{"formula": "Zn3VO5", "sg": "P-1", "xc": "r2SCAN+U+rVV10", "ρ_calc [g cm⁻³]": 5.15, "formation energy with respect to competing phases [meV per atom]": 70}
{"formula": "CrTeI", "sg": "P21/m", "xc": "r2SCAN+rVV10", "bulk elastic modulus [GPa]": 24}
{"formula": "Ti11S2", "sg": "C2/m", "xc": "DFT (r2SCAN)", "formation enthalpy [eV atom⁻¹]": -0.52}
{"formula": "CaHg2O3", "sg": "C2/c", "xc": "DFT (r2SCAN)", "ρ_calc [g cm⁻³]": 8.37, "formation energy with respect to competing phases [meV per atom]": 21, "cohesive energy [eV atom⁻¹]": 3.32}
{"formula": "Cu6B12O25", "sg": "P1", "xc": "r2SCAN+U", "remark": "the magnetic order is undecided", "maximum local magnetic moment [μB]": 0.76, "magnetic polarization J [T]": 0.12, "FM stabilisation energy against the most favourable competing order [meV per magnetic atom]": -2}
{"formula": "NaZrON", "sg": "Pmmn", "xc": "r2SCAN+rVV10", "computed bandgap [eV]": 2.35}
{"formula": "FeWCl6", "sg": "Pmma", "xc": "r2SCAN+U+rVV10", "remark": "with spin-orbit coupling", "formation energy with respect to competing phases [meV per atom]": 86}
{"formula": "In2SiS5", "sg": "Pc", "xc": "r2SCAN+rVV10", "average volume per atom [Å³ per atom]": 24.6}
{"formula": "Mn2RuO6", "sg": "P42/mnm", "xc": "DFT (r2SCAN)", "shear modulus μ [GPa]": 119, "tensile modulus [GPa]": 307}
{"formula": "C11b MoSi2(103) surface", "xc": "DFT (PBEsol)", "γ_surf [J/m^2]": 2.55}
{"formula": "Ta2Au2Ge", "sg": "P4/n", "xc": "DFT (r2SCAN)", "ρ_calc [g cm⁻³]": 15.84, "formation energy with respect to competing phases [meV per atom]": 84, "cohesive energy [eV atom⁻¹]": 5.49, "electronic DOS g(EF) [per eV per atom]": 0.40}
{"formula": "anti-K2NiF4-type Ba4As2O", "xc": "diffusion Monte Carlo on cohesion (with LDA's fixed nodes, against r2SCAN+rVV10)", "DMC correction to E_coh [eV atom⁻¹]": -0.27}
{"formula": "YRhWO6", "sg": "P-31c", "xc": "DFT (r2SCAN)", "average volume per atom [Å³ per atom]": 12.4}
{"formula": "La12V6Sn", "sg": "R-3", "xc": "DFT (r2SCAN)", "average volume per atom [Å³ per atom]": 30.3}
{"formula": "Ca2Cu2Te3", "sg": "R-3m", "xc": "DFT (r2SCAN)", "total magnetic moment per atom [μB/atom]": 0.00}
{"formula": "Ta3B", "sg": "P42/n", "xc": "DFT (r2SCAN)", "total magnetic moment per atom [μB/atom]": 0.00}
{"formula": "VCr3Mn", "sg": "Cmmm", "xc": "DFT (r2SCAN)", "average volume per atom [Å³ per atom]": 13.1}
{"formula": "Zr5P10O28F14", "sg": "C2/m", "xc": "hybrid DFT (HSE06)", "computed bandgap [eV]": 6.09}
{"formula": "Fe11Co2Rh3", "sg": "Pm-3m", "xc": "DFT (r2SCAN)", "average volume per atom [Å³ per atom]": 12.2}
{"formula": "Ta2SbO7", "sg": "P1", "xc": "r2SCAN+rVV10", "total magnetic moment per atom [μB/atom]": 0.00}
{"formula": "Y2TiN2", "sg": "I4/mmm", "xc": "DFT (r2SCAN)", "remark": "the magnetic order is undecided", "total magnetic moment per atom [μB/atom]": 0.04}
{"formula": "Ag6O(SeO3)2", "sg": "R-3m", "xc": "hybrid DFT (HSE06)", "computed bandgap [eV]": 2.45}
{"formula": "ZnPtCrO3", "sg": "R-3m", "xc": "r2SCAN+U", "remark": "the magnetic order is undecided", "total magnetic moment per atom [μB/atom]": 0.49}
{"formula": "Ti5CrIn2", "sg": "I4/mcm", "xc": "DFT (r2SCAN)", "bulk elastic modulus [GPa]": 98}